First-principles data

r2SCAN run on Cd3Mg2SSe4 (Cm), V_Mg^{0} (next to 3 S and 1 Se), 30-atom cell finished: mean outward shift of the defect site's first shell of neighbours = 0.138 Å, largest shift of a host atom = 0.278 Å